Calculations on rhombohedral CdSnO3 (cadmium metastannate) (space group #161) with PBEsol yield a stiffness matrix element C13 of 109.6 GPa, a stiffness matrix element C33 of 197.6 GPa, a stiffness matrix element C44 of 72.16 GPa, a ν (Hill average) of 0.308, a polycrystalline longitudinal sound velocity of 5.901 km s⁻¹ and a polycrystalline shear wave velocity of 3.108 km s⁻¹. In experiments on CdSnO3 (perovskite structure, Pnma), the longitudinal speed of sound is 6.33 km/s (polycrystal) and the transverse speed of sound is 3.38 km/s (polycrystal).
With PBEsol, we obtain for Ir5Rh4Co (space group P4/mmm) a stiffness matrix element C13 of 230.8 GPa, a stiffness matrix element C33 of 526.8 GPa, a stiffness matrix element C44 of 248.2 GPa, a maximum atom-resolved spin moment of 1.199 μB, a ν (Hill average) of 0.244 and a polycrystalline longitudinal sound velocity of 5.872 km s⁻¹.